Computed values

crystal; system; theory; remark; result
gaseous Rh(CO)(NCMe); name: (acetonitrile)(carbonyl)rhodium; ωB97M-V//ωB97X-D3(BJ); not checked against measurements; adiabatic electron affinity (the anion is rearranged) 1.35 eV
gaseous Mo(MeCp)2; name: bis(methylcyclopentadienyl)molybdenum; PBE0-D3(BJ)//ωB97X-D3(BJ); -; adiabatic electron affinity 0.42 eV
gaseous BH2(OH2); name: aquadihydridoboron; B2GP-PLYP-D3(BJ)//ωB97X-D3(BJ); "not checked against measurements; the neutral has a lower form; this method's vertical and adiabatic electronic energies are in an impossible order, so at least one is poor"; adiabatic electron affinity (the anion is in loosely held pieces) 3.55 eV
gaseous WO; name: tungsten monoxide; ωB97M-V//ωB97X-D3(BJ); "includes a large, rough spin-orbit shift; a ground state's spin is unsure"; adiabatic electron affinity 0.99 eV
gaseous La(NMe2)(OH); name: (dimethylamido)(hydroxo)lanthanum; ωB97M-V//ωB97X-D3(BJ); not checked against measurements; adiabatic electron affinity 0.61 eV